DFT results

Crystal, Space group, Theory, Remark, Result
InGa3Te4, P3m1, r2SCAN+D4, -, calculated electronic band gap 0.5 eV
hexagonal CrHfN2, No. 187, PBE, -, mean Fermi speed 1.640 10⁵ m/s
rhombohedral Ga2SeS, No. 160, PBEsol+D3(BJ), -, ΔE_f -0.6 eV per atom
tetragonal SnBa2GeF8, No. 99, PET-MAD-S 1.6 (machine-learned potential), doubtful: it includes the strain energy of another functional's geometry, ΔE_f -3.3 eV per atom